1. 1,3-cyclohexadiene/Rh(100) adsorption system, chd: 1,3-cyclohexadiene: rev-vdW-DF2 shortest bond from adsorbate C to surface Rh 2.13 Å, shortest bond from adsorbate H to surface Rh 1.89 Å, longest C-C bond length within the adsorbate 1.53 Å, C-H bond length within the adsorbate 1.15 Å